r2SCAN+D3(BJ) run on Rh2AgSn4 (space group R-3m), (10-11) surface, 10.9 Å film finished: work function φ = 4.42 eV
DFT (r2SCAN) run on Fe₂RuCa₃O₉ (space group P3̄m1, #164) finished: ΔHf = -2.15 eV per atom
EAM (force field) run on Ag₃Au₂ (space group R3̄m, #166) finished: single-crystal elastic constant C44 = 27.31 GPa, νH = 0.376, longitudinal sound speed in the polycrystalline material = 3.428 km/s, S-wave velocity of the polycrystalline material = 1.529 km/s, Debye temperature from elastic constants = 200.4 K
DFT (r2SCAN) run on MoRhCo2 (space group P3m1), (11-20) surface, 8.0 Å film finished: net magnetic moment μ = 1.01 μB/atom
DFT (PBEsol) run on rock-salt InAs (space group Fm-3m), (110) surface, 12.0 Å film finished: γ_surf = 0.64 J/m2; vs measured: InAs (F-43m): surface energy 0.43 J/m² (single crystal, (110) face, indentation)
DFT (PBEsol) run on Ca3Pd4Al4 (space group I-42m), Pt substituting for Pd, 1 in 12 finished: D(E) averaged from about 0.4 eV below to about 0.4 eV above EF = 0.479 states/eV per atom
DFT (r2SCAN) run on Sc₃As₂S (space group C2/c, #15) finished: average volume per atom = 19.7 Å³/atom
hybrid DFT (HSE06) run on MgIrAgIn (space group F-43m), neutral Ir vacancy, 32-atom cell, from the pure elements (remark: doubtful: it includes the strain energy of another functional's geometry) finished: defect formation energy = 0.20 eV
SCAN+rVV10 run on SnCs₂Br₄I₂ (space group I4/mmm, #139) (remark: doubtful) finished: hole effective mass (harmonic mean over directions) = 1.127 m₀
DFT (PBEsol) run on fluorite-type Sn₂Pt, W dopant on a Pt site, 1 in every 8 substituted (remark: doubtful) finished: substitutional energy = 3.16 eV
rVV10 run on ReMoS₃Te (space group Pm, #6), atomically thin sheet, number of layers: 1 finished: D(E) averaged from about 0.2 eV below to about 0.2 eV above EF = 0.654 states/eV per atom
DFT (PBEsol) run on Ga₃Co₄Mn (space group R3̄m, #166), Al dopant on a Ga site (14-fold site), 1 in every 12 substituted (remark: doubtful: the average over energy may be far from the value at the Fermi level itself, and can even change the other way) finished: spin polarisation in the vicinity of the Fermi level = 33.51 %
vdW-DF2 run on ordered Cd₀.₇₅Zn₀.₂₅S₀.₂₅Te₀.₇₅ (space group R3m, #160), neutral interstitial Te, supercell of 32 atoms finished: calculated largest spacing between adjacent energy levels near the Fermi level = 0.401 eV, calculated energy of the lowest unoccupied state relative to the highest occupied state = 0.401 eV
DFT (PBEsol) run on WGe2, (101) film, about 12 Å thick, with Si for the outermost Ge finished: D(E) averaged from about 0.2 eV below to about 0.2 eV above EF = 0.427 states/eV per atom
DFT (r2SCAN) run on AuAgBa₂As₂ (space group P6̄m2, #187) finished: D(E) averaged from about 0.2 eV below to about 0.2 eV above EF = 0.022 states/eV per atom
AM05 run on Ni₂PdCo (space group I4̄m2, #119), neutral O interstitial, supercell of 32 atoms (remark: doubtful) finished: net μ_spin per cell = 27.44 μ_B
DFT (r2SCAN) run on Mn₃N₂ (trimanganese dinitride) (space group I4/mmm, #139), Be dopant on a Mn site (5-fold site), 1 in every 24 substituted finished: D(E) averaged from about 0.4 eV below to about 0.4 eV above EF = 0.407 states/eV per atom, spin polarisation in the vicinity of the Fermi level = 3.02 %, net μ_spin per cell = 4.281 μ_B, maximum site-projected spin moment = 3.281 μ_B
DFT (PBEsol) run on RaPo3 (space group P4/mbm), (100) surface, 8.2 Å film finished: IP = 4.84 eV
DFT (PBEsol) run on BaCa3Pd (space group I4mm), (100) surface, 5.7 Å film finished: γ_surf = 0.47 J/m2
DFT (r2SCAN) run on KCrC₄H₄O₁₀ (space group C2/m, #12), neutral O-site vacancy (site 3 of 3), supercell of 40 atoms finished: net μ_spin per cell = 6 μ_B, maximum site-projected spin moment = 2.890 μ_B
DFT (r2SCAN) run on Au₂V₄CN (space group P3̄m1, #164), (101̄0) surface, d_slab = 7.6 Å finished: average nearest-neighbor distance = 2.147 Å, z_max − z_min of the slab's atomic positions = 6.578 Å, minimum atomic pair distance r_min = 1.883 Å
SevenNet-0 (machine-learned potential) run on ordered Mg₁.₅Zn₀.₅SiO₄ (space group P3̄m1, #164), Ga dopant on a Si site, 1 in every 6 substituted finished: substitutional energy = 3.96 eV
DFT (PBEsol) run on ScLuO₂ (space group R3̄m, #166), (112̄0) surface, d_slab = 3.5 Å finished: γ_surf = 1.08 J/m2
r2SCAN+D4 run on CuK₆Si₂O₈ (space group P1̄, #2), F dopant on an O site (site 4 of 4), 1 in every 16 substituted (remark: doubtful: it includes the strain energy of another functional's geometry) finished: substitutional energy = -0.54 eV
HSEsol+SOC run on Pd₄PtTa₂ (space group C2/m, #12), (001) surface, d_slab = 12.6 Å finished: work function φ = 4.73 eV
BEEF-vdW run on Sc8Bi3AsTe4 (space group R-3m), Cl substituting for Te (site 1 of 2), 1 in 8 (remark: doubtful: it includes the strain energy of another functional's geometry) finished: substitutional energy = -0.34 eV
hybrid DFT (HSE06) run on orthorhombic calcium metagermanate perovskite, (001) surface, d_slab = 10.5 Å finished: IP = 7.23 eV
hybrid DFT (HSE06) run on IrTaSi (space group F4̄3m, #216), Ru dopant on an Ir site, 1 in every 16 substituted (remark: doubtful: it includes the strain energy of another functional's geometry) finished: substitutional energy = 1.75 eV
TM run on Ti3Ru2Au (space group P4/mmm), neutral Au vacancy, 24-atom cell finished: D(E) averaged from about 0.4 eV below to about 0.4 eV above EF = 0.737 states/eV per atom
DFT (r2SCAN) run on Al₂AgZr₂ (space group P4/mbm, #127), (100) surface, d_slab = 6.6 Å finished: D(E) averaged from about 0.2 eV below to about 0.2 eV above EF = 1.004 states/eV per atom
DFT (PBEsol) run on TiSiGe (space group Fdd2), (010) surface, 4.3 Å film finished: D(E) averaged from about 0.2 eV below to about 0.2 eV above EF = 0.793 states/eV per atom
hybrid DFT (HSE06) run on Al₂Cu₂AgPt₃ (space group Pmmm, #47), neutral Cu-on-Al antisite, 32 atoms per supercell, pure elements as reference (remark: doubtful: it includes the strain energy of another functional's geometry) finished: defect formation energy = 1.45 eV